{"formula": "gaseous Pd(OH)(Me-amd)⁺", "case": "doublet, cation of: (N,N'-dimethylacetamidinato)(hydroxo)palladium", "xc": "B2GP-PLYP-D3(BJ)//ωB97X-D3(BJ)", "E_elec(S = 3/2) − E_elec(S = 1/2) [eV]": 0.63}
{"formula": "gaseous Mn(CF3)(CO)4⁺", "case": "doublet, cation of: tetracarbonyl(trifluoromethyl)manganese", "xc": "B2GP-PLYP-D3(BJ)//ωB97X-D3(BJ)", "remark": "a ground state's spin is unsure", "E_elec(S = 3/2) − E_elec(S = 1/2) [eV]": 0.14, "electronic spin-state splitting E(S=5/2) − E(S=1/2) [eV]": 0.06}